Computed values

[DFT-HSE06] C3H3CsN2O3S [P21/c]: calculated bandgap energy = 5.92 eV
[DFT-HSE06] Cr1 Lu1 O6 Sr3 [R-3c]: largest magnitude of the magnetisation integrated over one Cr-centred atomic sphere = 2.45 μB
[DFT-r2SCAN] Fe8 V4 Y1 [I4/mmm]: average Bader charge of Y = 1.64 e, average Bader charge of V = 0.65 e, average Bader charge of Fe = -0.53 e
[DFT-r2SCAN] Ti3Si [Pm-3m]: volume-normalized absorption cross section of a small nanosphere in water (400–700 nm) = 16 μm²/μm³, volume-normalized absorption cross section of a small nanosphere in water (700–1350 nm) = 4.6 μm²/μm³
[DFT-HSE06] NaNp5S8 [I-4]: calculated bandgap energy = 1.92 eV
[DFT-r2SCAN] Ge3 Y4 Zn1 [Pmm2]: stiffness matrix element C11 = 143 GPa, stiffness matrix element C12 = 64.1 GPa, stiffness matrix element C13 = 28.5 GPa, stiffness matrix element C22 = 135 GPa, stiffness matrix element C23 = 42.6 GPa, stiffness matrix element C33 = 167 GPa
[DFT-HSE06] At1 Cl4 Tl1 [Fddd]: calculated bandgap energy = 2.62 eV
[r²SCAN shifted to the HSE06 gap] Ce3 Cr1 N6 [Cmc2_1]: calculated blueshift of the absorption onset from the bandgap = 0.06 eV, direct optical absorption onset E_onset at 10 μm⁻¹ = 2.56 eV, absorption coefficient at 589 nm from direct transitions = 0.00 per μm, limiting efficiency of a 0.5-micrometre-thick solar cell based on the direct absorption spectrum = 13.9 %
[DFT-r2SCAN] Mo6 Nb1 V5 [Immm]: imaginary part of the interband dielectric function at 3 eV = 23, imaginary part of the interband dielectric function at 5 eV = 16
[r²SCAN+rVV10] TlSrPuBr6 [P-31c]: ΔHf = -1.83 eV/atom
[DFT-r2SCAN] F5 Rb2 Zn1 [P4/mmm]: Pugh's ratio B/G = 1.77, longitudinal sound velocity vL = 3.47 km/s, shear wave velocity = 1.97 km/s, average elastic wave velocity vm = 2.19 km/s, ΘD = 247 K, minimum lattice thermal conductivity κ_min = 0.59 W/(m K)
[DFT-r2SCAN] Ba1 F8 Pa1 Tl2 [I-4m2]: energy above the ground-state hull = 42 meV/atom, cohesive energy Ec = 5.05 eV/atom, crystal density = 6.73 g/cm^3, formation enthalpy with spin-orbit coupling = -3.368 eV/atom
[DFT-r2SCAN] Ir3 La2 Ru1 Si4 [P-4m2]: lanthanum electric field gradient (Vzz) = 3.17 ×10²¹ V/m², EFG asymmetry parameter η at the La site = 0.49, modulus of the lanthanum nuclear quadrupole coupling e²Qq/h = 15.8 MHz, highest-frequency La NQR line = 3.30 MHz, ruthenium electric field gradient (Vzz) = 8.87 ×10²¹ V/m², EFG asymmetry parameter η at the Ru site = 0.00
[r²SCAN+rVV10] Au1 Cd1 O1 Rb2 [P2_1/m]: volume-normalized absorption cross section of a small nanosphere in water (400–700 nm) = 22 μm²/μm³, volume-normalized absorption cross section of a small nanosphere in water (700–1350 nm) = 6.7 μm²/μm³
[DFT-r2SCAN] Na2BaSiO4 [I-42m]: mean Na Bader volume = 8.3 Å^3, mean Ba Bader volume = 24.5 Å^3, mean Si Bader volume = 2.9 Å^3, mean O Bader volume = 17.1 Å^3
[DFT-r2SCAN] Nb2 Pt1 V3 [P6_3/mmc]: niobium electric field gradient (Vzz) = -1.07 ×10²¹ V/m², EFG asymmetry parameter η at the Nb site = 0.00, modulus of the niobium nuclear quadrupole coupling e²Qq/h = 8.28 MHz, highest-frequency Nb NQR line = 1.38 MHz, vanadium electric field gradient (Vzz) = -2.47 ×10²¹ V/m², EFG asymmetry parameter η at the V site = 0.43